Relaxed structures from a DFT study of these cases:
- the step along [1-210] (that of faces tilted towards (10-10)) on the (10-11) surface of Co (P63/mmc); unreconstructed, terrace ending in a close pair of planes, one layer high, from the vicinal (20-21) surface with terraces 8.0 Å wide
- the (20-21) surface of Co (P63/mmc); unreconstructed, terrace ending in a close pair of planes, vicinal to (10-11)

They can include metastable forms, forms that only their symmetry keeps from distorting, and reference structures, such as a clean host or a free molecule. Many lattices were held, and may come from another functional.

A slab (34 Co atoms, net moment 55.2 μB), relaxed in PBEsol:
34
Lattice="2.4539 0 0 1.2269 8.2015 0 0 0 29.3" pbc="T T F"
Co 1.84 0.804 6.137
Co 1.84 3.011 6.903
Co 3.067 5.117 7.08
Co 3.067 7.394 7.805
Co 0.613 1.312 8.094
Co 0.613 3.609 8.913
Co 1.84 5.69 9.085
Co 1.84 7.958 9.914
Co 1.84 1.858 10.134
Co 1.84 4.147 10.974
Co 3.067 6.237 11.144
Co 1.84 0.311 11.987
Co 0.613 2.411 12.177
Co 3.067 4.688 13.024
Co 1.84 6.784 13.199
Co 0.613 0.861 14.047
Co 1.84 2.961 14.224
Co 1.84 5.24 15.076
Co 3.067 7.34 15.253
Co 1.84 1.417 16.101
Co 0.613 3.513 16.276
Co 3.067 5.791 17.123
Co 1.84 7.89 17.313
Co 0.613 1.964 18.156
Co 1.84 4.054 18.326
Co 1.84 6.343 19.166
Co 1.84 0.244 19.386
Co 1.84 2.511 20.215
Co 3.067 4.592 20.387
Co 3.067 6.89 21.206
Co 0.613 0.808 21.495
Co 0.613 3.085 22.22
Co 1.84 5.19 22.397
Co 1.84 7.398 23.163

A slab (24 Co atoms, net moment 39.5 μB), relaxed in PBEsol:
24
Lattice="2.4539 0 0 1.2269 8.2015 0 0 0 24.1" pbc="T T F"
Co 1.227 3.548 6.105
Co 1.227 5.75 6.869
Co 2.454 7.854 7.04
Co 1.227 1.929 7.766
Co 2.454 4.049 8.063
Co 2.454 6.345 8.882
Co 2.454 0.221 9.046
Co 2.454 2.49 9.874
Co 1.227 4.599 10.108
Co 1.227 6.884 10.945
Co 1.227 0.771 11.105
Co 1.227 3.048 11.942
Co 2.454 5.154 12.158
Co 2.454 7.43 12.995
Co 2.454 1.318 13.155
Co 2.454 3.602 13.992
Co 1.227 5.712 14.226
Co 1.227 7.98 15.054
Co 1.227 1.857 15.218
Co 1.227 4.153 16.037
Co 2.454 6.272 16.334
Co 1.227 0.347 17.06
Co 2.454 2.452 17.231
Co 2.454 4.653 17.995
